compound, space group, case, functional, remark, result
NaSr3BiO6, R-3c, -, r2SCAN meta-GGA, -, closest Bi–O contact distance 2.11 Å; closest Na–O contact distance 2.44 Å; closest Sr–O contact distance 2.49 Å
HfTeSe, No. 12, at 300 K, r2SCAN+rVV10, -, ω at 50% κph accumulation (100 nm grains) 48 cm-1; ω at 90% κph accumulation (100 nm grains) 108 cm-1
Gd₆MoO₁₂, No. 148, -, r2SCAN meta-GGA, -, upper limit of the phonon spectrum 749 cm-1; average phonon frequency 309 cm-1; Debye temperature θD from the average phonon frequency 592 K; max. phononic bandgap width 75 cm-1; zero-point energy (ZPE) 57.4 meV atom⁻¹; isochoric specific heat capacity (298 K) 0.312 kJ/(kg K)
SiTe2, P21/c, electrons, r2SCAN+SOC, "The undoped crystal's own electrons and holes change the coefficient by 10 μV/K or more up to 10¹⁸ per cm³ at 900 K, and the second set's often at heavier doping and lower temperature too. Those values hang on the gap, and on giving electrons and holes the same relaxation time. r2SCAN usually makes a gap too narrow. HSE06 gives these bands a gap of 1.17 eV", "S (900 K, doping 1e+18 cm⁻³) -444 μV K⁻¹; S (900 K, doping 1e+19 cm⁻³) -411 μV K⁻¹; S (900 K, doping 1e+20 cm⁻³) -224 μV K⁻¹; S (900 K, doping 1e+21 cm⁻³) -81 μV K⁻¹"